DFT results

r2SCAN predicts that TiTa4Cr5 (P4/mmm) has an E_f of 0.14 eV per atom.
PBEsol+DMFT predicts that FeIr3 (Pm-3m) (uniaxial [110] strain of +1.5%) has a largest paramagnetic-state d-shell local moment at long times of 0.873 μ_B, a maximum short-time (τ = 0) d-shell moment of 2.066 μ_B and a quasiparticle mass enhancement factor m*/m_b of 1.443.